Computed values

## monoclinic TiNi, +2.4% shear strain between [100] and [010]
PET-OMat-S (machine-learned potential) results
strain-induced change in total energy: 1.920 meV atom⁻¹
τ: 1.857 GPa

## CaMg5P4 (space group P-3m1), +1.6% biaxial strain in the (0001) plane
SevenNet-l3i5+D3(BJ) (machine-learned potential) results
V/N: 20.2 Å³ per atom

## In2Ge2ScGaS6 (space group C2, no. 5)
PET-MAD-S 1.6 (machine-learned potential) results
E_f: -0.73 eV per atom

## RuSr2H6 (space group Fm-3m, no. 225), +3% biaxial strain in the (001) plane
DFT-PBEsol results
lowest ω_opt(Γ) (< 0 if imaginary): 120.9 1/cm
mean high-frequency relative permittivity: 4.391
zero-frequency electronic refractive index (directional average): 2.095
birefringence (n_e − n_o): -0.011

## TaCs2OCl5 (space group I4mm, no. 107)
DFT-PBEsol results
mean high-frequency relative permittivity: 2.981
zero-frequency electronic refractive index (directional average): 1.726
birefringence (n_e − n_o): -0.057
lowest ω_opt(Γ) (< 0 if imaginary): 13.01 1/cm

## wurtzite zinc monoselenide, +3% uniaxial strain along [1-100], other dimensions held
DFT-r2SCAN results
strain-induced change in total energy: 6.409 meV atom⁻¹
uniaxial normal stress (compression negative): 3.034 GPa

## Hf2GaC (space group P63/mmc)
SOGGA results
V/N: 15.8 Å³ per atom

## BiFeLa3 (space group R3m, no. 160), +1% biaxial strain in the (0001) plane
DFT-PBEsol results
V/N: 28.4 Å³ per atom

## ordered BeSiP1.5Sb0.5 (space group C2, no. 5)
DFT-r2SCAN results
remark: doubtful
mean high-frequency relative permittivity: 9.930
zero-frequency electronic refractive index (directional average): 3.151

## Mg6S5Te (space group Cm, no. 8)
vdW-DF results
m_h* (harmonic average over directions): 0.572 mₑ

## OsB (space group I41md)
rev-vdW-DF2 results
electronic DOS in a window of about ±0.2 eV centered on the Fermi energy: 0.542 states/eV per atom
average electron speed at the Fermi level: 3.848 10⁵ m/s

## LiPt2Au9 (space group P-3m1)
DFT (LDA) results
E_f: -0.12 eV per atom